Simulation summary

HSEsol predicts that monoclinic Ag₈In₈AsTe₁₅ (C2, no. 5) has a ρ of 6.06 g/cc and an energy above the convex hull of competing phases of 32 meV/atom.
r2SCAN+rVV10 gives trigonal CaPbTeO₆ (P312, no. 149) a ρ of 6.28 g/cc, an energy above the convex hull of competing phases of 7 meV/atom and an E_coh per atom of 4.46 eV/atom.
Measurements on CdSnO3 (Pnma) find a density of 7.615 g/cm³ (perovskite type, X-ray cell volume). DFT (r2SCAN) predicts that perovskite cadmium metastannate has a ρ of 7.64 g/cc, an energy above the convex hull of competing phases of 9 meV/atom and an E_coh per atom of 4.17 eV/atom.
In the lab, NbS2 (R3m) shows a density of 4.4 g/cm³ (rhombohedral, 298 K). In the lab, NbS2 (phase not stated) shows a cohesive energy of 5.68 eV per atom. r2SCAN+rVV10 predicts that 3R-niobium(IV) sulfide has a ρ of 4.41 g/cc, an energy above the convex hull of competing phases of -2 meV/atom and an E_coh per atom of 5.51 eV/atom.